Compound	Space group	Case	Theory	Remark	Result
Fe2Co	P-3m1, No. 164	-	r2SCAN	-	bulk modulus 197 GPa
MgZr3Tc8	P3m1	-	r2SCAN	-	volume 16.8 Å³/atom
Ti2O2Te	I4/mmm	-	r²SCAN+U	-	shear modulus 51 GPa; Young's modulus 130 GPa
MoReO6(110)	Fm-3m, No. 225	-	r²SCAN+U	-	work function 7.05 eV
CdGa4Bi4S	R3m, No. 160	gap: HSE06	an index that was given by hand	with an index that was given by hand	mask's difference in best focus between two pitches 6.3 nm; thickness for an optical density of 3 at 193 nm 51 nm; contrast of the mask's dense lines 94.7 %; film's refractive index n at 193 nm 1.80; film's extinction coefficient k at 193 nm 2.10
MgBeSiO4	R3, No. 146	-	r2SCAN	-	formation energy -3.02 eV/atom
Ag2CdTiTe4	I-42m, No. 121	temperature: 300, bands: hse06, carriers: holes, doping: 19	perturbation theory (r²SCAN)	-	electronic permittivity, as AMSET was given it 10.2
La3NiSe4	I-42d, No. 122	-	r2SCAN	-	formation energy -1.90 eV/atom